Computed values

Calculations on an InCu$_{2}$Sm(1 1 0) slab [Fm$\bar{3}$m] (7.1-Å-thick slab) with DFT (PBEsol) (remark: not the ground state) yield an average nearest-neighbor distance of 2.757 Å, a slab thickness between the outermost nuclei of 5.158 Å and a minimum atomic pair distance r$_{min}$ of 2.715 Å. With DFT (PBEsol), we obtain for RbKCdO2 [I4mm] a lowest zone-center optical phonon frequency (negative if imaginary) of 64.76 cm-1, an average ε$_{∞}$ of 3.251 and a polarization-averaged long-wavelength refractive index of 1.803.